Calculated properties

Pd2CoNiSb8 (P-1) by r²SCAN => density of states within about 0.4 eV of the Fermi level 0.421 states/eV per atom